crystal; symmetry; functional; formation energy [eV per atom]
Sb2OSeS; P21/m; HSE06+D3; -0.58
Cu3In2GaSe6; C2; DFT (r2SCAN); -0.56
KMg2BiSe; P2_1/c; r2SCAN+rVV10; -0.93
ZnGa12As2Te13; Cm; r2SCAN+rVV10; -0.40
CaTi2O5; Pmmn; DFT (r2SCAN); -3.38
CaNb5In4; P4/mmm; DFT (r2SCAN); -0.15
YCo2Si2; I4/mmm; DFT-PBEsol; -0.90
RaNiO3; P4mm; DFT (r2SCAN); -1.54